## BaCuSnGe2 [I4mm]
r²SCAN results
ΔE$_f$: -0.37 eV atom⁻¹

## BaLaPt$_2$Zn$_2$ [P$\bar{3}$m1]
GGA-PBEsol results
theoretical density: 9.424 g/cm^3
mean nearest-neighbour distance: 2.796 Å
unit-cell edge length a: 4.439 Å
length of lattice vector c: 8.232 Å
mean Ba-site bond distance (CN = 12): 3.459 Å